Computed values

GGA-PBEsol gives TiTe [P-6m2] a formation enthalpy of -0.72 eV per atom.
rev-vdW-DF2 predicts that Ca2ScNbO6 [Fm-3m] (remark: doubtful: it includes the strain energy of another functional's geometry) has a formation enthalpy of -3.25 eV per atom.
r²SCAN predicts that Hg2Zn4TeSSe4 [C2] has a formation enthalpy of -0.60 eV per atom.
LDA gives YLuH4S4Cl2 [Pm] (remark: doubtful: it includes the strain energy of another functional's geometry) a formation enthalpy of -1.30 eV per atom.
rVV10 predicts that ZnC2N2S2 [C2/m] has a formation enthalpy of -0.04 eV per atom.
PET-OMat-S (machine-learned potential) predicts that BaYPd2P2 [P-3m1] has a formation enthalpy of -1.14 eV per atom.
MS-PBEl predicts that Au2CuAl [P4/mmm] has a formation enthalpy of -0.34 eV per atom.
TM predicts that In2Si2O7 [C2/m] (remark: doubtful: it includes the strain energy of another functional's geometry) has a formation enthalpy of -2.38 eV per atom.
HSE predicts that Mg5Cu3 [Cmmm] has a formation enthalpy of -0.03 eV per atom.
r²SCAN predicts that Li2TlAsI6 [R-3] has a formation enthalpy of -0.91 eV per atom.
WC gives CuGa3P2Se2 [P-4m2] a formation enthalpy of -0.39 eV per atom.
LDA predicts that MoNiSi2 [P4/nmm] (remark: doubtful: it includes the strain energy of another functional's geometry) has a formation enthalpy of -0.56 eV per atom.
SCAN+rVV10 gives BaSrRu4Ge2AsP [Amm2] a formation enthalpy of -0.74 eV per atom.
GGA-PBEsol predicts that CaCdV2O7 [C2] has a formation enthalpy of -2.43 eV per atom.
r²SCAN gives KTl2InBr4 [P2/m] a formation enthalpy of -1.25 eV per atom.
r²SCAN predicts that Mg3S2Se [Immm] has a formation enthalpy of -1.60 eV per atom.